Calculations on the Au(111)/TiC(001) interface with r2SCAN+rVV10 yield a W_sep of 1.83 J/m², a work of adhesion (limited to the metal's work of cohesion) of 1.83 J/m², an angle of contact of 60.3 ° and a vertical distance across the interface of 2.28 Å.
With r2SCAN+rVV10, we obtain for a Ta2Ni(101)/Cu(100) stack, coincidence cell 2 a W_sep of 4.12 J/m², a minimum interfacial distance of 2.43 Å and a ΔΦ (film relative to the substrate) of -0.289 eV.
Calculations on a K/GaSb(110) stack with r2SCAN with HSE06 band edges (remark: this method failed a lab check: a barrier's change between two contacts on one III–V crystal; this method failed a lab check: a barrier's change between two nitrides or other such compounds on Si or Ge) yield a Schottky barrier Φ_n of 0.0468 eV and a Schottky barrier Φ_p of 0.491 eV.
Calculations on a NiGe(001)/Sc2Si2O7(010) stack with r2SCAN+rVV10 yield a minimum interfacial distance of 1.93 Å and an interface dipole Δ of 1.51 eV.